Calculated properties

1. Ta(110) with 0.8×10¹⁴ cm⁻² Cl adsorbed on the terrace, etch step *TaCl3 + *Cl → TaCl4(g) (the Ta is an adatom, and takes Cl from the terrace), 1.23 nm² surface cell: rev-vdW-DF2//r²SCAN+rVV10 (remark: not checked against measurements; a higher saddle may lie on the way; its electronic state is in doubt) activation barrier 0.75 eV, backward barrier from the adsorbed product state 0.04 eV
2. dissociation of adsorbed CH2NH2 into adsorbed CH2NH and H on Mo/N-terminated β-Mo2N(001): optB88-vdW//rev-vdW-DF2 (remark: not checked against measurements; the program warned about an electronic state) surface reaction energy ΔE, each adsorbate in its own cell -0.42 eV